First-principles data

crystal  space group  system  method  remark  result
the transition state of the gas-phase protolysis Al(C2H5)3 + HCl → Al(C2H5)2Cl + C2H6  -  singlet path  ωB97X-D3(BJ)  -  magnitude of the imaginary frequency 512 cm-1; total Hirshfeld charge on the first reactant's atoms -0.05 e
TiN  Fm-3m, cubic  Ti vacancy at the (110) unstable stacking fault along the 1/2[1-10] slip path  r2SCAN  not checked against measurements  segregation energy (on the site nearest the fault plane, negative if bound) -0.140 eV
interstitial O in amorphous In-Ga-Zn oxide (In:Ga:Zn = 1:3:6)  -  at a site where it rests at charge 0 as a peroxide ion, with O bonded to Zn at 1.96 Å, Zn at 1.98 Å, and O bonded to Zn at 2.01 Å, Zn at 2.07 Å  r2SCAN  a learned potential made the glass; not checked against measurements, and a related check on crystals missed; a single hole may be bound too weakly; one site in one model; includes a lasting rearrangement of the glass  transition level below conduction band (0/-1) 0.96 eV; transition level above valence band (0/-1) 0.58 eV
amorphous InGaZnO4 (cooled at 270 K/ps)  -  Zn atom (neighbours O at 1.88, 1.96, 2.00 and 2.00 Å; nearest metal In at 3.07 Å; 2.68 Å from the defect) at interstitial H (charge 0; as H on metal; nearest metals Zn at 1.8 Å, Ga at 2.0 Å, Zn at 2.7 Å, In at 3.1 Å and Ga at 3.1 Å)  r2SCAN  a learned potential made the glass; the structure isn't a minimum in HSE06; the isotropic part lacks core polarization; this form is never the stable one in HSE06  isotropic ⁶⁷Zn hyperfine coupling -7.5 MHz; principal ⁶⁷Zn hyperfine value (smallest in size) -7.3 MHz; principal ⁶⁷Zn hyperfine value (middle in size) -7.4 MHz; principal ⁶⁷Zn hyperfine value (largest in size) -7.8 MHz
alpha-ThSi2-type LaSi2  I41/amd  r2SCAN structure  r2SCAN  -  ballistic conductance per area (across the (001) plane) 0.498 ×10¹⁵ S/m²; ballistic conductance per area (across the (100) plane) 0.533 ×10¹⁵ S/m²; ballistic conductance per area (across the (110) plane) 0.539 ×10¹⁵ S/m²; ballistic conductance per area (across the (101) plane) 0.522 ×10¹⁵ S/m²; ballistic conductance per area (across the (111) plane) 0.538 ×10¹⁵ S/m²
NiAl  Pm-3m, cubic  randomly distributed Ni vacancies, 2.8 per 100 lattice sites, or 6% of the Ni sites, atoms at rest, averaged over directions  PBEsol + Kubo-Greenwood  not checked against measurements  residual resistivity 10.1 μΩ cm; residual resistivity per defect concentration 3.6 μΩ cm per % of sites
ZrS(g) + e⁻ → Zr⁻(g) + S(g)  -  -  PBE0-D3(BJ)//ωB97X-D3(BJ)  not checked against measurements; a ground state's spin is unsure; an atom's spin-orbit lowering may be too small  thermochemical threshold energy at 0 K 5.17 eV
otherwise clean (001) surface of Si₀.₇₅Ge₀.₂₅, 2×1 reconstructed  -  reaction H* + H* → H2(g) (recombinative desorption) at neighbouring atoms of two dimers in one row (Si-H and Si-H), 2.41 nm² cell  r2SCAN+rVV10  one random arrangement of the alloy  zero-point correction to the activation barrier -0.10 eV; zero-point correction to the reaction energy (to the separated products) -0.16 eV
dissociative attachment process e + TiF₂Cl₂ → F⁻ + TiFCl₂ in the gas phase  -  -  ωB97M-V//ωB97X-D3(BJ)  not checked against measurements  thermochemical threshold energy at 0 K 1.99 eV
amorphous HfO₂ on an amorphous InGaZn₄O₇ substrate  -  O vacancy with added 2 H (charge +4; 1.2 Å into the amorphous InGaZn4O7 from the interface; nearest its centre are O at 1.4 Å, H at 1.7 Å and Zn at 2.0 Å) in a stack  PBEsol on HSE06 geometries  atoms' shifts narrowly missed their lab check; one small model of the interface; includes a wider rearrangement of the stack; the passivant doesn't stay bonded at the defect  initial-state Zn 2p binding-energy shift caused by the defect (one atom 3.5 Å from the defect's centre) 0.67 eV; initial-state Zn 2p binding-energy shift caused by the defect (one atom 3.7 Å from the defect's centre) 1.07 eV; initial-state O 1s binding-energy shift caused by the defect (one atom 3.7 Å from the defect's centre) 0.66 eV; initial-state O 1s binding-energy shift caused by the defect (one atom 3.8 Å from the defect's centre) 0.51 eV; initial-state Zn 2p binding-energy shift caused by the defect (one atom 4.1 Å from the defect's centre) 0.54 eV; initial-state O 1s binding-energy shift caused by the defect (one atom 4.4 Å from the defect's centre) 0.68 eV
oxygen vacancy in amorphous indium–gallium–zinc oxide (In:Ga:Zn atomic ratio 4:1:1)  -  Fermi level at the conduction band minimum, against ½O2  HSE06  a learned potential made the glass; not checked against measurements  standard deviation over samples of the formation energy at the most stable site (charge +2) 0.34 eV; standard deviation over samples of the formation energy at the most stable site (charge 0) 0.14 eV
formation of IrHCl₂(CO)₃ from IrCl(CO)₃ and HCl by gas-phase oxidative addition  -  -  ωB97X-D3(BJ)  the path may end in a higher isomer of the product  reaction entropy at 298 K and 1 bar -146.0 J/(mol K); zero-point contribution to the reaction enthalpy 10.4 kJ/mol